Simulation summary

Formula	Symmetry	System	Method	Remark	Result
Hf3ZrBi2As2	P3m1	(11-20) surface, 3.9 Å film	DFT-HSE06	-	electronic density of states near the Fermi level (within about 0.2 eV) 0.435 states/eV per atom
PdAgO<sub>3</sub>	Cmmm, No. 65	C atom occupying an O lattice site (C<sub>O</sub>) (3-fold site), substituted fraction x = 1/18	r2SCAN+rVV10	-	electronic density of states near the Fermi level (within about 0.4 eV) 0.336 states/eV per atom
Li<sub>3</sub>YAs<sub>2</sub>	-	thin (10-10)-oriented layer, thickness t ≈ 11 Å (ordered-cell indices), Ag substitution at the outermost Li sites	DFT-HSE06	-	ionisation energy 5.06 eV
Mn2Ge	P-62m	(10-10) surface, 11.1 Å film	DFT-PBEsol	-	surface energy 2.04 J/m²
fcc Co	-	substitutional Rh impurity (Rh<sub>Co</sub>), substituted fraction x = 1/27	DFT-PBEsol	-	a 3.487 angstrom; avg. dopant–NN distance (12 neighbors) 2.500 angstrom; lattice volume change on a per-atom basis 1.471 %
CoPd<sub>3</sub>PtNi<sub>4</sub>	Fmm2, No. 42	-	DFT-PBEsol	-	cell volume per atom 12.5 Å³/atom
Cd4Zn3Te7	R3m	Tl substituting for Cd (site 1 of 4), 1 in 12	DFT-r2SCAN	-	a 4.500 angstrom; c-axis lattice parameter 78.28 angstrom; avg. dopant–NN distance (4 neighbors) 2.994 angstrom; lattice volume change on a per-atom basis 1.119 %
HfNi2Si2	I4/mmm	-	SevenNet-l3i5 (machine-learned potential)	-	ΔE<sub>f</sub> -0.77 eV atom⁻¹
Ge<sub>4</sub>TeS<sub>3</sub>Se<sub>4</sub>	P1, No. 1	-	HSE06+D3(BJ)	-	computed band gap E<sub>g</sub> 1.65 eV
Zr<sub>8</sub>ZnN<sub>4</sub>	P-1, No. 2	-	HSE12s	-	electronic density of states near the Fermi level (within about 0.4 eV) 0.446 states/eV per atom
ZnMn2Te4	I41/amd	Al substituting for Zn, 1 in 4	DFT-HSE06	-	electronic density of states near the Fermi level (within about 0.4 eV) 0.298 states/eV per atom; spin polarization near the Fermi level 93.07 %; M<sub>tot</sub> per cell 33 μB; largest on-site spin moment 4.473 μB
Pd<sub>3</sub>Se<sub>2</sub>	Cmcm, No. 63	(100) slab, t<sub>film</sub> = 7.1 Å	DFT (LDA)	doubtful: it includes the strain energy of another functional's geometry	surface energy 0.79 J/m²